Sn₃VS₄Se₄ in P2/m, S-site Bi (Bi(S)) (next to 3 Sn), 1 in every 8 substituted by r²SCAN+D3(BJ) -> lattice constant a 6.383 Å, lattice constant b 3.762 Å, lattice constant c 12.19 Å, mean distance from the doped site to its 3 nearest neighbours 2.903 Å, change in volume per atom 3.660 %
Al₂ScB₃N₆ in Cm, Al-site Ge (Ge(Al)) (site 2 of 2), 1 in every 6 substituted by HSE06 hybrid DFT -> lattice constant a 11.04 Å, lattice constant b 2.848 Å, lattice constant c 6.699 Å, mean distance from the doped site to its 4 nearest neighbours 1.844 Å, change in volume per atom 0.328 %
Zn₂CdTe₃ in Cm by r2SCAN meta-GGA -> lattice constant a 7.674 Å, lattice constant b 13.27 Å, lattice constant c 4.409 Å
CoMn₂O₆, atomically thin sheet by r2SCAN meta-GGA -> lattice constant a 4.905 Å, height between the outermost atoms 1.892 Å
kyanite (Al₂SiO₅) in P-1, Al-site W (W(Al)) (site 1 of 4), 1 in every 8 substituted by HSE06 hybrid DFT -> lattice constant a 5.677 Å, lattice constant b 7.212 Å, lattice constant c 7.902 Å, mean distance from the doped site to its 6 nearest neighbours 2.077 Å, change in volume per atom 3.954 %
Hf₂CS in R3m, S-site N (N(S)), 6.25% N substitution by r2SCAN meta-GGA -> lattice constant a 3.354 Å, lattice constant c 18.11 Å, mean distance from the doped site to its 6 nearest neighbours 2.521 Å, change in volume per atom -0.958 %
TaWSe3Te in P3m1, Sb substituting for Ta (next to 3 Se and 3 Te), 1 in 8 by r²SCAN+rVV10 -> lattice constant a 3.438 Å, lattice constant c 26.71 Å, mean distance from the doped site to its 6 nearest neighbours 2.866 Å, change in volume per atom 0.851 %
SnIn₃Sc₁₂ in P4/mmm, In-site Mg (Mg(In)) (site 1 of 2), 1 in every 6 substituted by r2SCAN meta-GGA -> lattice constant a 4.531 Å, lattice constant c 18.09 Å, mean distance from the doped site to its 12 nearest neighbours 3.217 Å, change in volume per atom 0.473 %
FeRuTaSc in F-43m, Ta-site W (W(Ta)), 1 in every 8 substituted by r2SCAN meta-GGA -> lattice constant a 6.227 Å, mean distance from the doped site to its 8 nearest neighbours 2.668 Å, change in volume per atom -0.353 %
NiCo₃Ir in Cm by r2SCAN meta-GGA -> lattice constant a 4.460 Å, lattice constant b 2.574 Å, lattice constant c 10.35 Å, density 12.08 g/cm³, mean distance to the nearest neighbour 2.493 Å, mean distance from Ir to its 12 nearest neighbours 2.595 Å
Ga₃In₅Se₈ in Pm by r²SCAN+D3(BJ) -> lattice constant a 6.791 Å, lattice constant b 3.915 Å, lattice constant c 16.62 Å
RbHS in R3m, K substituting for Rb, 1 in 12 by r2SCAN meta-GGA -> lattice constant a 5.192 Å, lattice constant c 10.13 Å, mean distance from the doped site to its 3 nearest neighbours 2.964 Å, change in volume per atom -1.036 %
SC16 gallium arsenide in Pa-3, Ga-site Sb (Sb(Ga)), 1 in every 32 substituted by r2SCAN meta-GGA -> lattice constant a 6.984 Å, mean distance from the doped site to its 4 nearest neighbours 2.715 Å, change in volume per atom 0.931 %
Lu2Sn2O7 in Fd-3m, Ti substituting for Lu, 1 in 8 by r2SCAN meta-GGA -> lattice constant a 10.29 Å, mean distance from the doped site to its 8 nearest neighbours 2.420 Å, change in volume per atom -0.301 %
WTa₂ in Cmcm by r2SCAN meta-GGA -> lattice constant a 3.247 Å, lattice constant b 13.72 Å, lattice constant c 4.637 Å, density 17.55 g/cm³, mean distance to the nearest neighbour 2.750 Å, shortest distance between two atoms 2.737 Å
Ta₂LiNaS₄ in P-3m1 by r2SCAN meta-GGA -> lattice constant a 3.370 Å, lattice constant c 13.55 Å, density 6.481 g/cm³, mean distance to the nearest neighbour 2.539 Å, shortest distance between two atoms 2.494 Å
Y2Pt6P in C2/m, S substituting for P, 16.7% S by r2SCAN meta-GGA -> lattice constant a 9.674 Å, lattice constant b 5.581 Å, lattice constant c 6.034 Å, mean distance from the doped site to its 6 nearest neighbours 2.458 Å, change in volume per atom 0.249 %
CuSbSe in P2₁3, Sb-site Mn (Mn(Sb)), 1 in every 8 substituted by r2SCAN meta-GGA -> lattice constant a 6.270 Å, mean distance from the doped site to its 4 nearest neighbours 2.694 Å, change in volume per atom -1.625 %
SrRuAgP in P4/nmm by r2SCAN meta-GGA -> lattice constant a 3.998 Å, lattice constant c 10.91 Å
Pd₆MnHf in P6₃/mmc, Mn-site vanadium, 1 in every 4 substituted by GGA-PBEsol -> lattice constant a 5.537 Å, lattice constant c 8.991 Å, mean distance from the doped site to its 12 nearest neighbours 2.743 Å, change in volume per atom -0.192 %
Zn₃Hf₃N in Fd-3m, Zn-site Ga (Ga(Zn)) (12-fold site), 1 in every 12 substituted by r2SCAN meta-GGA -> lattice constant a 11.95 Å, mean distance from the doped site to its 12 nearest neighbours 2.831 Å, change in volume per atom 0.232 %
V₅P₃ in P6₃/mcm, P-site Sb (Sb(P)), 1 in every 12 substituted by r2SCAN meta-GGA -> lattice constant a 6.982 Å, lattice constant c 4.819 Å, mean distance from the doped site to its 11 nearest neighbours 2.664 Å, change in volume per atom 3.056 %
SnPt2S4Se2 in P3m1, Sb substituting for Sn, 1 in 4 by r²SCAN+D3(BJ) -> lattice constant a 3.640 Å, lattice constant c 16.48 Å, mean distance from the doped site to its 6 nearest neighbours 2.664 Å, change in volume per atom 0.432 %
InSc₂N in R-3m by r2SCAN meta-GGA -> lattice constant a 3.275 Å, lattice constant c 22.22 Å
RhLaSb₂, film, in (100) orientation,, thickness t ≈ 13 Å (ordered-cell indices) by GGA-PBEsol -> lattice constant a 4.351 Å, lattice constant b 10.23 Å, mean distance to the nearest neighbour 2.809 Å, height between the outermost atoms 11.33 Å
FeSc₂S₄ in I4₁/amd, Fe-site Cd (Cd(Fe)), 1 in every 4 substituted by GGA-PBEsol -> lattice constant a 7.365 Å, lattice constant c 10.42 Å, mean distance from the doped site to its 4 nearest neighbours 2.462 Å, change in volume per atom 2.502 %
PtLaAs in P6₃/mmc, Pt-site Al (Al(Pt)), 1 in every 8 substituted by r2SCAN meta-GGA -> lattice constant a 4.342 Å, lattice constant c 8.370 Å, mean distance from the doped site to its 3 nearest neighbours 2.499 Å, change in volume per atom 0.904 %
Cu₂NiCo in R3m by GGA-PBEsol -> lattice constant a 2.477 Å, lattice constant c 24.48 Å, density 9.372 g/cm³, mean distance to the nearest neighbour 2.449 Å, shortest distance between two atoms 2.420 Å
InTlRb₂I₄ in P2/m, I-site Te (Te(I)) (next to 2 In, 3 Rb and 1 Tl), 1 in every 16 substituted by HSE06 hybrid DFT -> lattice constant a 8.859 Å, lattice constant b 5.132 Å, lattice constant c 8.874 Å, mean distance from the doped site to its 6 nearest neighbours 3.517 Å, change in volume per atom -1.087 %
B11 AgTi in P4/nmm, Ti-site Na (Na(Ti)), 1 in every 16 substituted by r2SCAN meta-GGA -> lattice constant a 2.892 Å, lattice constant c 8.292 Å, mean distance from the doped site to its 12 nearest neighbours 2.929 Å, change in volume per atom 1.185 %
Y2CS in P63/mmc by r2SCAN meta-GGA -> lattice constant a 3.712 Å, lattice constant c 12.90 Å
PtRh₂Mg₆ in P-3m1, Pt-site Ir (Ir(Pt)), 1 in every 4 substituted by r2SCAN meta-GGA -> lattice constant a 4.508 Å, lattice constant c 8.500 Å, mean distance from the doped site to its 8 nearest neighbours 2.655 Å, change in volume per atom -0.227 %